{"formula": "0.50 ML O/W(110) in the (2×1) phase (3-fold hollow sites)", "case": "reaction Hf(NEtMe)4 → Hf(NEtMe)3* + NEtMe* (Hf(NEtMe)4 = tetrakis(ethylmethylamido)hafnium), 1.13 nm² supercell", "xc": "r2SCAN+rVV10", "remark": "crowded by its periodic images", "Bader charge on the reacting W atom in the transition state [e]": 0.57, "Bader charge on the reacting Hf atom in the transition state [e]": 2.49, "Bader charge on the reacting N atom in the transition state [e]": -1.21}